Computed values

When the reaction SiCl2(g) + H* → SiHCl2* (insertion in a surface bond) at a surface C atom on H-passivated 4H-SiC(000-1) (surface cell area 0.98 nm²) is calculated with r2SCAN+rVV10, the Bader partial charge of the reacting carbon atom at the transition state is -2.42 e, the Bader partial charge of the reacting hydrogen atom at the transition state is -0.26 e and the Bader partial charge of the reacting silicon atom at the transition state is 2.02 e.
We ran r2SCAN+rVV10 on the reaction Ru(tmm)(CO)3 → Ru(tmm)(CO)2* + CO* (Ru(tmm)(CO)3 = tricarbonyl(trimethylenemethane)ruthenium) at a full inhibitor layer of trichloro(propyl)silane (bound by Si(nPr)Cl3 → SiC3H7Cl* + 2 Cl*; 1.3 per nm²) on clean (0001) facet of Ru (1.57 nm² surface unit cell) (remark: the inhibitors move aside, over an unknown barrier) and found that its atoms-in-molecules (AIM) charge of the reacting C atom at the transition state is 0.74 e.
When the reaction HfCpCl3 → C5H4Cl3Hf* + H* (by C-H scission; HfCpCl3 = trichloro(cyclopentadienyl)hafnium) on clean (110) facet of W (1.13 nm² surface unit cell) is calculated with r2SCAN+rVV10, the atoms-in-molecules (AIM) charge of the reacting C atom at the transition state is -0.50 e and the atoms-in-molecules (AIM) charge of the reacting H atom at the transition state is -0.13 e.
We ran r2SCAN+rVV10 on the reaction O-AlMe(OiPr)* + H → O-AlMe(OCMe2)* + H2 (hydrogen abstraction by a radical; following O-H* + AlMe2(OiPr) → O-AlMe(OiPr)* + CH4; the grafted Al is bonded to one O and one OH of the surface) on α-cristobalite SiO₂(101) surface with a single-silanol density of 4.9 nm⁻² (surface cell area 1.63 nm²) and found that its Bader partial charge of the reacting carbon atom at the transition state is 0.53 e.